Calculated properties

YAl3N4 in Cm, vanadium (V, which isn't a vacancy) on Al's site, an ordered alloy, on the 2a site with 4 N neighbours at a mean 1.95 Å; DD-RSH-CAM (remark: this method missed its lab check on levels); E_ZPL (electron capture, initial charge +1): 2.38 eV; lattice relaxation energy for electron capture by the +1 charge state: 0.91 eV; average phonon energy for electron capture in charge state +1: 89 meV; lower bound on the HR factor for electron capture at charge +1: 10.2; configuration-coordinate crossing-point barrier for electron capture by the +1 charge state: 0.59 eV; luminescence band maximum for radiative capture of an electron by the defect with charge +1: 1.47 eV
amorphous SiO2 with a surface OH density of 4.1 nm⁻², reaction O-H* + O-BH2* → (O)2BH* + H2 (later ligand exchange; following O-H* + BH3 → O-BH2* + H2; the grafted B is bonded to one O and one OH of the surface), 1.45 nm² supercell; transition-state theory on RPBE//r2SCAN+rVV10 (remark: r2SCAN+rVV10 missed its lab check on barriers; one patch of a glass that a learned potential made); decadic logarithm of the unimolecular rate constant in s⁻¹ for barrier crossing at 100 °C: 3.1; decadic logarithm of the unimolecular rate constant in s⁻¹ for barrier crossing at 200 °C: 5.2; decadic logarithm of the unimolecular rate constant in s⁻¹ for barrier crossing at 300 °C: 6.5; decadic logarithm of the unimolecular rate constant in s⁻¹ for barrier crossing at 400 °C: 7.5
Ge vacancy close to the interface of a Si0.5Ge0.5 epilayer pseudomorphically strained to Si(001), 2.1 Å into the Si0.5Ge0.5 from interface 1, site bonded to 4 Si; HSE06 hybrid DFT (remark: one site in one model); spin-only total magnetic moment of the supercell, charge state 0: 0.00 Bohr magnetons; minimum silicon–silicon separation across the vacancy in the 0 charge state: 2.85 Å
Rh_Co in CoSi(100) (Co/Si-terminated, site depth 0.9 Å); RPBE on rescaled rev-vdW-DF2 geometries (remark: the same calculation in rev-vdW-DF2 missed its lab check on pure metals); solute segregation energy (zero at the corresponding site 4.3 Å deep, negative where this site is more stable): -0.40 eV
amorphous InGaZnO4 (cooled at 3 K/ps), O atom (bonded to 1 In, 1 Ga and 1 Zn; 3.80 Å from the defect) at interstitial H (charge +1; as a hydroxyl; nearest metals Ga at 2.2 Å, Zn at 2.4 Å, Zn at 2.4 Å, Zn at 2.5 Å and In at 2.7 Å); LAK on r2SCAN geometries (remark: such values missed their lab check; a learned potential made the glass; the sign means little, as η is near 1); C_Q(¹⁷O): -2.87 MHz
hydroxylated α-Al2O3(1-102), with 4.1 terminal OH and 4.1 bridging OH per nm², after adsorbing 6.6 HCl per nm², removal of one surface atom as H2O(g), 1.22 nm² surface cell; HSE06//r2SCAN+rVV10 (remark: not checked against measurements; a rebuilt layer, which a real surface needn't reach; an upper bound; the starting surface has a lower form); lowest removal energy found among the sites, with any ligands supplied by the surface: 0.35 eV
gaseous CuCl(thf), name: chloro(tetrahydrofuran)copper; binary-encounter-Bethe (BEB) theory on G0W0 levels//ωB97X-D3(BJ) (remark: not checked against measurements); electron-impact total ionization cross section (TICS) at 70 eV: 18.4 Å²; electron-impact total ionization cross section (TICS) at 100 eV: 18.7 Å²; electron-impact total ionization cross section (TICS) at 200 eV: 16.1 Å²; electron-impact total ionization cross section (TICS) at 500 eV: 10.2 Å²; electron-impact total ionization cross section (TICS) at 1000 eV: 6.46 Å²
gas-phase oxygen transfer Cu(acac) + N2O → CuO(acac) + N2, acac: acetylacetonate; ωB97M-V//ωB97X-D3(BJ) (remark: this method missed its lab check on transition metals' reaction enthalpies); ΔH of reaction at 298 K: -59.0 kJ mol⁻¹; molar Gibbs energy change on reaction at 100 °C and a pressure of 1 bar: -62.9 kJ mol⁻¹; molar Gibbs energy change on reaction at 200 °C and a pressure of 1 bar: -63.7 kJ mol⁻¹; molar Gibbs energy change on reaction at 300 °C and a pressure of 1 bar: -64.7 kJ mol⁻¹; molar Gibbs energy change on reaction at 400 °C and a pressure of 1 bar: -65.6 kJ mol⁻¹
zinc-blende ZnSe, substitutional N on the Se site, most stable geometry for each charge state; DD-r2SCAN (remark: not checked against measurements); triply degenerate eigenvalue of the elastic dipole tensor (q = -1, E_F = E_v, > 0 for dilatation of the crystal): -12.2 eV
rutile GeO2 in P42/mnm, W on Ge's site, charge +2, no free-carrier scattering, 1e20 defects/cm³, averaged over directions; r2SCAN + T-matrix and Boltzmann transport (remark: this method missed its lab check on dopants that give free carriers; the defect's scattering is probably a little low); κ_L (300 K, boundary MFP 20 nm): 12.5 W m⁻¹ K⁻¹; κ_L (300 K, boundary MFP 100 nm): 20.2 W m⁻¹ K⁻¹; κ_L (300 K, boundary MFP 1000 nm): 28.6 W m⁻¹ K⁻¹
orthorhombic NiSi in Pnma, C bound to the Ni vacancy, C coordination: 4 Si + 1 Ni; r2SCAN meta-GGA (remark: not checked against measurements); binding energy of interstitial carbon to the vacancy excluding ZPE (positive for attraction): 1.88 eV; binding energy E_b between the vacancy and the C interstitial (zero-point vibrations included, positive if binding is favourable): 1.89 eV
hydroxylated m-HfO2(-111) with 2.3 terminal and 2.3 bridging OH groups per nm², band of the antisymmetric C-F stretch of CF bonded to C and two F (the lower in wavenumber of 2 such; one mode per cell) at the reacting site after the step OH* + CF3COOH → O2CCF3* + H2O, cell area 1.3 nm²; DFT (PBEsol) (remark: such values missed their lab check in r2SCAN+rVV10; the product may have lower forms); harmonic vibrational wavenumber ν̃: 1111 cm^-1